Calculations on Al substituting for Zn (site 3 of 4) in CdZnTe2 [Cm] (1 in 12) with HSE (remark: doubtful: the cell, or its vacuum, may be too small for this result) yield a computed largest energy gap near the Fermi level of 1.200 eV.

Calculations on a Sb_As center (site 2 of 3) in As7Ga6In [R3] (on 1 of 14 sublattice sites) with HSE yield a computed largest energy gap near the Fermi level of 1.048 eV and a computed energy gap between occupied and unoccupied states of 1.048 eV.

With LDA, we obtain for a Ge_P center (next to 3 Al and 1 In) in Al7As6InP2 [R3m] (on 1 of 6 sublattice sites) a computed largest energy gap near the Fermi level of 1.225 eV and a computed energy gap between occupied and unoccupied states of 0.000 eV.

Calculations on a Ca_Mg center in NiAs-type MgTe (on 1 of 24 sublattice sites) with HSE yield a computed largest energy gap near the Fermi level of 1.568 eV and a computed energy gap between occupied and unoccupied states of 1.568 eV. Measurements on undoped MgTe (phase not stated) find a band gap of 3.49 eV.